Computed values

DFT-PBEsol gives WAl5 (R32) (-1% biaxial strain in the (10-10) plane) a mean density of states in a window of roughly ±0.2 eV centred on E_F of 0.256 states/eV per atom, an elastic strain energy of 2.913 meV/atom and a mean in-plane stress (negative in compression) of -3.021 GPa. DFT-PBEsol predicts that Fe8Ag (I4/mmm) has a mean density of states in a window of roughly ±0.2 eV centred on E_F of 1.024 states/eV per atom, a spin polarization near the Fermi level of -18.80 % and a largest atomic spin magnetic moment of 2.476 μB. DFT-PBEsol gives NiRu (Pm-3m) (in the unit cell of NiFe) a mean density of states in a window of roughly ±0.2 eV centred on E_F of 1.007 states/eV per atom, a mean magnitude of the group velocity on the Fermi surface of 4.655 10⁵ m/s and a largest atomic spin magnetic moment of 0.000 μB. DFT-r2SCAN gives ZrNb3Fe (R3m) a mean density of states in a window of roughly ±0.2 eV centred on E_F of 0.952 states/eV per atom. DFT-HSE06 gives Pd3TeSe5 (R3) a mean density of states in a window of roughly ±0.2 eV centred on E_F of 0.285 states/eV per atom. DFT-PBEsol predicts that Sc4CoAg3 (P4/mmm) (+3.6% uniaxial strain along [001], other dimensions held) has a mean density of states in a window of roughly ±0.2 eV centred on E_F of 0.889 states/eV per atom, a spin polarization near the Fermi level of -1.67 %, a largest atomic spin magnetic moment of 0.696 μB, a magnetocrystalline anisotropy energy (positive for an easy axis) of -0.003 meV/atom, a magnetocrystalline anisotropy constant K (K > 0 for an easy axis) of -0.024 MJ/m³ and an orbital moment m_orb of the most strongly magnetic element of 0.042 μB. WC predicts that Ru9Pt (P-6m2) has a mean density of states in a window of roughly ±0.2 eV centred on E_F of 0.884 states/eV per atom. LAK predicts that NbW6 (C2/m) has a mean density of states in a window of roughly ±0.2 eV centred on E_F of 0.329 states/eV per atom. HLE17 gives Ba2SnIn (Cm) (ε_[100] = -4.5%, uniaxial) a mean density of states in a window of roughly ±0.2 eV centred on E_F of 0.688 states/eV per atom and a mean magnitude of the group velocity on the Fermi surface of 3.283 10⁵ m/s. DFT-r2SCAN gives SrPtGe3 (I4mm) (-4.5% biaxial strain parallel to (001), zero out-of-plane strain) a mean density of states in a window of roughly ±0.2 eV centred on E_F of 0.268 states/eV per atom, an elastic strain energy of 57.35 meV/atom and a mean in-plane stress (negative in compression) of -10.98 GPa. DFT-HSE06 gives VHg5Ag2 (I4/mmm) a mean density of states in a window of roughly ±0.2 eV centred on E_F of 0.271 states/eV per atom, a spin polarization near the Fermi level of -12.06 % and a largest atomic spin magnetic moment of 3.185 μB. DFT-r2SCAN predicts that Co2Ag2Ir3 (Cm) has a mean density of states in a window of roughly ±0.2 eV centred on E_F of 0.768 states/eV per atom, a spin polarization near the Fermi level of -38.00 % and a largest atomic spin magnetic moment of 2.130 μB. vdW-DF3-opt1 gives AlBi2Se4 (R-3m) (in the unit cell of InBi2Se4) a mean density of states in a window of roughly ±0.2 eV centred on E_F of 0.526 states/eV per atom. r2SCAN+rVV10 predicts that HfMoVTe6 (P3m1) has a mean density of states in a window of roughly ±0.2 eV centred on E_F of 0.524 states/eV per atom, a spin polarization near the Fermi level of 42.42 % and a largest atomic spin magnetic moment of 1.698 μB. LAK gives CS2 (P63/mmc) a mean density of states in a window of roughly ±0.2 eV centred on E_F of 0.539 states/eV per atom. LAK predicts that La2MoO2 (I4/mmm) (remark: doubtful: a missing or small moment may come from starting with too little spin, or none) has a mean density of states in a window of roughly ±0.2 eV centred on E_F of 0.915 states/eV per atom.